DFT results

Crystal, Space group, Case, Theory, Remark, Result, experiment
ordered Ge0.5Si0.5O2(010) slab, Cmmm, 15.3 Å thick, HSE06@PBE, -, valence band maximum below the vacuum level 9.0 eV, -
Ga2AlInAs2BiSb, Pm, -, PBE+D3, -, highest zone-center phonon frequency of the computed cell 312.5 cm⁻¹; enthalpy of mixing ΔH_mix from the Pm end members Ga2AlInAs2Sb2 and Ga2AlInAs2Bi2 4.495 meV per atom, -
In3Ga3Al2As8, Pm, -, DFT-PBE, doubtful: the gap is so narrow that the bands may be inverted, hole eff. mass (directional harmonic avg.) 0.067 m0, -
cubic SrTiO3, Pm-3m, "neutral strontium vacancy (V(Sr)), 40-atom simulation cell", DFT-PBE, -, calculated maximum bandgap in the neighbourhood of the Fermi energy 1.999 eV; calculated HOMO-LUMO energy gap ΔE_HL 0.000 eV, "undoped SrTiO3 (cubic perovskite, Pm-3m): band gap = 3.25 eV"